Computed values

When amorphous Ge34Ga24Se22Te20 is calculated with r²SCAN+rVV10 (remark: a learned potential made the glass), the density is 5.201 g/cm³, the Young's modulus is 44.9 GPa, the mean coordination is 3.39, the mean bond length is 2.543 Å and the formation energy is -0.177 eV/atom. When amorphous Sb40Ge20Ga10S30 is calculated with r²SCAN+rVV10 (remark: a learned potential made the glass), the density is 4.886 g/cm³, the Young's modulus is 36.9 GPa, the mean coordination is 3.14, the mean bond length is 2.575 Å and the formation energy is -0.136 eV/atom. When W0.5Ni0.3P0.2 glass is calculated with r2SCAN meta-GGA (remark: a learned potential made the glass), the density is 14.08 g/cm³, the mean coordination is 11.8, the mean bond length is 2.667 Å and the formation energy is -0.00584 eV/atom. We ran r²SCAN+rVV10 on amorphous Si0.72P0.28O2.14 (remark: a learned potential made the glass) and found that its density is 2.353 g/cm³, its Young's modulus is 60.8 GPa, its mean coordination of the cations is 4.04, its mean bond length is 1.602 Å and its formation energy is -2.74 eV/atom. We ran r2SCAN meta-GGA on amorphous Zr0.5B0.4Nb0.1 (remark: a learned potential made the glass) and found that its density is 6.246 g/cm³, its mean bond length is 2.793 Å and its formation energy is -0.318 eV/atom. We ran r²SCAN+rVV10 on amorphous Ti62La30Ge8 oxide (remark: a learned potential made the glass) and found that its density is 4.818 g/cm³, its Young's modulus is 101 GPa, its mean coordination of the cations is 6.12, its mean bond length is 2.151 Å and its formation energy is -3.37 eV/atom. When amorphous Ge23In11Se27Te39 is calculated with r²SCAN+rVV10 (remark: a learned potential made the glass), the density is 5.233 g/cm³, the Young's modulus is 23.2 GPa, the mean coordination is 2.88, the mean bond length is 2.636 Å and the formation energy is -0.148 eV/atom. We ran r²SCAN+rVV10 on amorphous HfMgOxNy (Hf:Mg = 63:37, O:N = 50:50) (remark: a learned potential made the glass) and found that its density is 7.913 g/cm³, its Young's modulus is 147 GPa, its mean coordination of the cations is 5.20, its mean bond length is 2.107 Å and its formation energy is -2.43 eV/atom. We ran r²SCAN+rVV10 on amorphous Si oxynitride with 60% N (remark: a learned potential made the glass) and found that its density is 2.769 g/cm³, its Young's modulus is 178 GPa, its mean coordination of the cations is 4.00, its mean bond length is 1.706 Å and its formation energy is -1.70 eV/atom. We ran r²SCAN+rVV10 on amorphous In0.79Ga0.16Hf0.05O1.525 (remark: a learned potential made the glass) and found that its density is 6.789 g/cm³, its Young's modulus is 111 GPa, its mean coordination of the cations is 5.44, its mean bond length is 2.120 Å and its formation energy is -1.93 eV/atom. We ran r²SCAN+rVV10 on amorphous Zr0.51Si0.32Hf0.17O2 (remark: a learned potential made the glass) and found that its density is 5.045 g/cm³, its Young's modulus is 101 GPa, its mean coordination of the cations is 5.52, its mean bond length is 2.007 Å and its formation energy is -3.41 eV/atom. We ran r²SCAN+rVV10 on amorphous SiAlOxNy (Si:Al = 66:34, O:N = 65:35) (remark: a learned potential made the glass) and found that its density is 2.804 g/cm³, its Young's modulus is 147 GPa, its mean coordination of the cations is 4.11, its mean bond length is 1.732 Å and its formation energy is -2.29 eV/atom. When amorphous Ga0.52Ge0.28Si0.2O1.74 is calculated with r²SCAN+rVV10 (remark: a learned potential made the glass), the density is 4.085 g/cm³, the Young's modulus is 70.2 GPa, the mean coordination of the cations is 4.34, the mean bond length is 1.810 Å and the formation energy is -2.08 eV/atom. When amorphous Ge32S38Te18Se12 is calculated with r²SCAN+rVV10 (remark: a learned potential made the glass), the density is 3.732 g/cm³, the Young's modulus is 18.8 GPa, the mean coordination is 2.64, the mean bond length is 2.361 Å and the formation energy is -0.182 eV/atom. When amorphous Si76Y24 oxynitride with 25% N is calculated with r²SCAN+rVV10 (remark: a learned potential made the glass), the density is 3.264 g/cm³, the Young's modulus is 110 GPa, the mean coordination of the cations is 4.53, the mean bond length is 1.886 Å and the formation energy is -2.65 eV/atom. We ran r²SCAN+rVV10 on amorphous La87Zr13 oxide (remark: a learned potential made the glass) and found that its density is 6.139 g/cm³, its Young's modulus is 72.5 GPa, its mean coordination of the cations is 6.44, its mean bond length is 2.419 Å and its formation energy is -3.67 eV/atom.